formula; case; functional; remark; log10 of the uptake rate on W(110) over that on Si3N4 (150 °C); log10 of the uptake rate on W(110) over that on Si3N4 (250 °C); log10 of the uptake rate on W(110) over that on Si3N4 (350 °C)
pristine W(110) compared with an amorphous Si3N4 surface carrying 4.3 NH2 and 4.3 NH groups per nm²; "initial uptake of tetrakis(ethylmethylamido)hafnium after the inhibitor bis(dimethylamino)dimethylsilane (100 Pa; a full layer wherever it stays), 10 Pa precursor partial pressure"; transition-state theory on r²SCAN+rVV10 (no better than guessing on published processes); "this method missed its lab check on sticking probabilities; first steps on ideal surfaces, not a film's selectivity; one patch of a glass that a learned potential made; the slab has a lower form; this approach missed its lab check on selectivity; uptake on W(110) may be too high"; -19.4; -16.3; -14.1